[r2SCAN+SOC] tetragonal ScCuGa₂ (No. 123), Lu atom occupying a Sc lattice site, 1-in-8 replacement: substitution energy E_sub = 0.25 eV
[GGA-PBEsol] orthorhombic Cs₂Zn₃Cd₅P₂As₄ (No. 42): volume per atom = 24.7 A^3/atom
[BEEF-vdW] ScGeNbO6 (P42nm), neutral Ge-on-Nb antisite, 36-atom cell (remark: doubtful: the moment doesn't fit the electron count, so bands are partly filled on this k-mesh): M_tot per cell = 0.772 μB, maximum local spin moment = 0.117 μB
[HSE] tetragonal Ta₃Mo₅ (No. 107): N(E) within ~0.4 eV of E_F = 0.431 states/eV per atom
[r2SCAN+rVV10] Li2PbF6 (R3), neutral Li interstitial, 36-atom cell, from the pure elements (remark: doubtful: it includes the strain energy of another functional's geometry): E_form = -3.96 eV
[GGA-PBEsol] tetragonal Ta₄CdRh₁₁ (No. 123), intermediate defect pair (remark: doubtful): pair interaction energy (negative = attractive) = 0.039 eV
[LDA] monoclinic BaScAuTe₃ (No. 11), (001) facet, 9.6 Å thin film: E_vac − E_VBM = 4.98 eV
[LDA] CsLiHgTe2 (I-4m2), Zn substituting for Li, 1 in 5: computed max. energy gap near E_F = 0.467 eV, computed energy of the lowest unoccupied state relative to the highest occupied state = 0.000 eV
[PET-MAD-S 1.6 (machine-learned potential)] monoclinic Sc₈As₄SbPSe₂ (No. 12): volume per atom = 20.9 A^3/atom
[GGA-PBEsol] Ni4GeSi (Pmn21), (100) surface, 5.6 Å film: surface formation energy = 2.05 J/m^2
[r²SCAN] tetragonal BaZnAlSi₂ (No. 119), (100) facet, 4.4 Å thin film: work function φ = 3.31 eV
[r2SCAN+rVV10+SOC] RhPdBi4 (P4/mmm), Pb substituting for Bi, 1 in 16: N(E) within ~0.4 eV of E_F = 0.528 states/eV per atom
[r²SCAN] orthorhombic Cr₄Hf₂Ge₅ (No. 72), neutral vacancy on the Hf sublattice, 44-atom host supercell, chemical potentials taken from the elemental phases (remark: doubtful): E_form = -0.79 eV
[r²SCAN] monoclinic Sr₄Zn₂Sb₃P (No. 8): harmonic mean of the directional hole effective masses = 0.326 mₑ, mixing energy relative to Sr₂ZnSb₂ and Sr₂ZnP₂ in the Ibam structure = 21.37 meV/atom
[GGA-PBEsol] TaNb2C3 (C2/m), neutral Nb vacancy (site 3 of 3), 36-atom cell: N(E) within ~0.4 eV of E_F = 0.301 states/eV per atom
[r²SCAN] tetragonal Ag₃CuIn₈ (No. 89): a = 6.836 Å, unit-cell parameter c = 5.561 Å